Simulation summary

RPA@PBEsol run on HfMnPtRh (F-43m) (remark: doubtful: it includes the strain energy of another functional's geometry) finished: ΔE_f = -0.8 eV atom⁻¹
PET-OMat-S (machine-learned potential) run on Zr2Au4ZnAl (P-3m1) finished: ΔE_f = -0.5 eV atom⁻¹